Computed values

* OSn in No. 64: r2SCAN+rVV10 monolayer EA 3.06 eV, layer height h from lowest to highest nucleus 2.77 Å, interlayer distance in the bulk crystal 6.07 Å, shortest interlayer contact 3.98 Å
* zincblende AsIn, tantalum at the indium position (Ta_In), at the chemical potential limit most favorable to the defect: r2SCAN+rVV10 with HSE06 band edges (remark: further charges may be stable) formation energy in the +2 charge state with the Fermi level at the valence band maximum 1.56 eV, formation energy in the +1 charge state with the Fermi level at the valence band maximum 1.92 eV